DFT results

According to r²SCAN, YInTeO6 [P321] has a smallest principal value of the conduction-band effective mass tensor of 0.40 mₑ, an electron effective mass in the heaviest direction of 0.44 mₑ, a DOS effective mass of electrons mde of 0.40 mₑ, a vertical energy gap from the conduction band edge to the next band up of 1.44 eV, a minimum CB to CB+1 separation ΔE_min around the CBM of 1.31 eV and an energy separation between the CBM and the opposite-spin conduction band edge of 0.00 eV.
At the r²SCAN level, chalcopyrite CuGaS2 [I-42d] shows a smallest principal value of the conduction-band effective mass tensor of 0.18 mₑ, an electron effective mass in the heaviest direction of 0.19 mₑ, a DOS effective mass of electrons mde of 0.18 mₑ, a vertical energy gap from the conduction band edge to the next band up of 1.10 eV, a minimum CB to CB+1 separation ΔE_min around the CBM of 1.03 eV and an energy separation between the CBM and the opposite-spin conduction band edge of 0.00 eV. In the lab, it shows an electron mass of 0.13 m_e (phase-shift-difference).
At the r²SCAN level, KRhO2 [R-3m] shows a smallest principal value of the conduction-band effective mass tensor of 1.10 mₑ, an electron effective mass in the heaviest direction of 1.78 mₑ, a DOS effective mass of electrons mde of 4.14 mₑ, a vertical energy gap from the conduction band edge to the next band up of 1.03 eV, a minimum CB to CB+1 separation ΔE_min around the CBM of 0.81 eV and a minimum eigenvalue of the hole effective-mass tensor of 5.41 mₑ.
According to r²SCAN, NaTlSe [No. 129] has a smallest principal value of the conduction-band effective mass tensor of 0.26 mₑ, an electron effective mass in the heaviest direction of 0.28 mₑ, a DOS effective mass of electrons mde of 0.68 mₑ, a vertical energy gap from the conduction band edge to the next band up of 0.72 eV, a minimum CB to CB+1 separation ΔE_min around the CBM of 0.27 eV and a minimum eigenvalue of the hole effective-mass tensor of 0.69 mₑ.
According to a calculation of effective masses (r²SCAN on HSE06's structure, without spin-orbit coupling), RbInO2 [No. 166] has a smallest principal value of the conduction-band effective mass tensor of 0.29 mₑ, an electron effective mass in the heaviest direction of 0.37 mₑ, a DOS effective mass of electrons mde of 0.31 mₑ, a vertical energy gap from the conduction band edge to the next band up of 2.96 eV, a minimum CB to CB+1 separation ΔE_min around the CBM of 2.83 eV and an average effective mass of holes of 2.46 mₑ.
At the r²SCAN+D4 level, Ag2TeBr6 [No. 148] shows a smallest principal value of the conduction-band effective mass tensor of 1.63 mₑ, an electron effective mass in the heaviest direction of 3.29 mₑ, a DOS effective mass of electrons mde of 8.23 mₑ, a vertical energy gap from the conduction band edge to the next band up of 0.26 eV, a minimum CB to CB+1 separation ΔE_min around the CBM of 0.01 eV and a minimum eigenvalue of the hole effective-mass tensor of 2.70 mₑ.
According to r²SCAN, LiBa2CuAs2 [P-6m2] has a smallest principal value of the conduction-band effective mass tensor of 1.06 mₑ, an electron effective mass in the heaviest direction of 6.23 mₑ, a DOS effective mass of electrons mde of 3.18 mₑ, a vertical energy gap from the conduction band edge to the next band up of 0.11 eV, a minimum CB to CB+1 separation ΔE_min around the CBM of 0.11 eV and a minimum eigenvalue of the hole effective-mass tensor of 0.25 mₑ.
At the PBE level, MgCl2 [R-3m] shows a smallest principal value of the conduction-band effective mass tensor of 0.394 mₑ, an electron effective mass in the heaviest direction of 0.562 mₑ, a DOS effective mass of electrons mde of 0.437 mₑ, a vertical energy gap from the conduction band edge to the next band up of 1.62 eV, a minimum eigenvalue of the hole effective-mass tensor of 2.292 mₑ and an effective hole mass mh* along the direction of largest mass of 6.136 mₑ.
According to r²SCAN, TlIn3I4 [Pm] has a smallest principal value of the conduction-band effective mass tensor of 0.22 mₑ, an electron effective mass in the heaviest direction of 0.49 mₑ, a DOS effective mass of electrons mde of 0.46 mₑ, a vertical energy gap from the conduction band edge to the next band up of 0.85 eV, a minimum CB to CB+1 separation ΔE_min around the CBM of 0.65 eV and a minimum eigenvalue of the hole effective-mass tensor of 0.28 mₑ.
According to a calculation of effective masses (r²SCAN on HSE06's structure, without spin-orbit coupling), SrYInTe3 [No. 12] has a smallest principal value of the conduction-band effective mass tensor of 0.24 mₑ, an electron effective mass in the heaviest direction of 1.95 mₑ, a DOS effective mass of electrons mde of 0.72 mₑ, a vertical energy gap from the conduction band edge to the next band up of 0.77 eV, a minimum CB to CB+1 separation ΔE_min around the CBM of 0.42 eV and an average effective mass of holes of 0.36 mₑ.
At the a calculation of effective masses (r²SCAN on HSE06+D3's structure, without spin-orbit coupling) level, 3R-zirconium dichloride [No. 160] shows a smallest principal value of the conduction-band effective mass tensor of 0.75 mₑ, an electron effective mass in the heaviest direction of 0.85 mₑ, a DOS effective mass of electrons mde of 2.52 mₑ, a vertical energy gap from the conduction band edge to the next band up of 1.17 eV, a minimum CB to CB+1 separation ΔE_min around the CBM of 0.62 eV and an average effective mass of holes of 0.68 mₑ.
At the r²SCAN+rVV10 level, ZrICl [No. 12] shows a smallest principal value of the conduction-band effective mass tensor of 0.40 mₑ, a DOS effective mass of electrons mde of 7.17 mₑ, a vertical energy gap from the conduction band edge to the next band up of 0.82 eV, a minimum CB to CB+1 separation ΔE_min around the CBM of 0.50 eV, a minimum eigenvalue of the hole effective-mass tensor of 0.82 mₑ and an effective hole mass mh* along the direction of largest mass of 1.84 mₑ.
According to PBE, VFeP [F-43m] has a smallest principal value of the conduction-band effective mass tensor of 0.48 mₑ, an electron effective mass in the heaviest direction of 0.48 mₑ, a DOS effective mass of electrons mde of 0.96 mₑ, a vertical energy gap from the conduction band edge to the next band up of 1.25 eV, a minimum CB to CB+1 separation ΔE_min around the CBM of 1.14 eV and a minimum eigenvalue of the hole effective-mass tensor of 1.09 mₑ.
At the r²SCAN level, ZnGaON [No. 26] shows a smallest principal value of the conduction-band effective mass tensor of 0.18 mₑ, an electron effective mass in the heaviest direction of 0.19 mₑ, a DOS effective mass of electrons mde of 0.17 mₑ, a vertical energy gap from the conduction band edge to the next band up of 2.83 eV, a minimum CB to CB+1 separation ΔE_min around the CBM of 2.69 eV and a minimum eigenvalue of the hole effective-mass tensor of 0.39 mₑ.
At the r²SCAN+U+rVV10 level, TlNbO3 [R-3] shows a smallest principal value of the conduction-band effective mass tensor of 1.06 mₑ, an electron effective mass in the heaviest direction of 1.84 mₑ, a DOS effective mass of electrons mde of 4.18 mₑ, a vertical energy gap from the conduction band edge to the next band up of 0.33 eV, a minimum CB to CB+1 separation ΔE_min around the CBM of 0.17 eV and a minimum eigenvalue of the hole effective-mass tensor of 0.61 mₑ.
According to r²SCAN+D4, AuI (gold(I) iodide) [No. 138] has a smallest principal value of the conduction-band effective mass tensor of 0.42 mₑ, an electron effective mass in the heaviest direction of 0.57 mₑ, a DOS effective mass of electrons mde of 1.37 mₑ, a vertical energy gap from the conduction band edge to the next band up of 0.09 eV, a minimum CB to CB+1 separation ΔE_min around the CBM of 0.00 eV and a minimum eigenvalue of the hole effective-mass tensor of 0.43 mₑ.
According to r²SCAN+rVV10, Ag2SeO3 [P31m] has a smallest principal value of the conduction-band effective mass tensor of 0.46 mₑ, an electron effective mass in the heaviest direction of 4.16 mₑ, a DOS effective mass of electrons mde of 1.41 mₑ, a vertical energy gap from the conduction band edge to the next band up of 3.48 eV, a minimum CB to CB+1 separation ΔE_min around the CBM of 3.11 eV and a minimum eigenvalue of the hole effective-mass tensor of 0.92 mₑ.
According to r²SCAN, BaCd2As2 [No. 139] has a smallest principal value of the conduction-band effective mass tensor of 0.22 mₑ, an electron effective mass in the heaviest direction of 1.52 mₑ, a DOS effective mass of electrons mde of 0.40 mₑ, a vertical energy gap from the conduction band edge to the next band up of 0.78 eV, a minimum CB to CB+1 separation ΔE_min around the CBM of 0.77 eV and a minimum eigenvalue of the hole effective-mass tensor of 0.07 mₑ.
At the a calculation of effective masses (r²SCAN on HSE06+D3's structure, without spin-orbit coupling) level, GaSe [P-3m1] shows a smallest principal value of the conduction-band effective mass tensor of 0.15 mₑ, an electron effective mass in the heaviest direction of 0.16 mₑ, a DOS effective mass of electrons mde of 0.15 mₑ, a vertical energy gap from the conduction band edge to the next band up of 1.35 eV, a minimum CB to CB+1 separation ΔE_min around the CBM of 1.25 eV and an energy separation between the CBM and the opposite-spin conduction band edge of 0.00 eV. In the lab, GaSe (phase not stated) shows an electron mass of 0.5 m_e (in the basal plane).